We ran LAK ΔSCF on r²SCAN geometries on an In atom (with a share of the trapped electrons; neighbours O at 2.04, 2.29, 2.41 and 2.55 Å; nearest metal In at 2.98 Å; 2.51 Å from the defect) at interstitial H (charge -1; as a hydroxyl; nearest metals In at 2.5 Å, In at 2.6 Å, In at 2.7 Å, In at 2.7 Å and In at 3.0 Å) in In-Ga-Zn oxide (amorphous, 10:1:1 metal atomic ratio) (remark: not checked against measurements; a learned potential made the glass; it may ionize in a larger cell; metals trap two of the electrons, and in HSE06 such forms are almost never as stable as charge +1; includes a lasting rearrangement of the glass; without the cell's charged background, about 0.2 eV higher per unit of positive charge) and found that its In 3d XPS binding energy shift vs. the mean over In atoms in the defect-free film is -0.15 eV.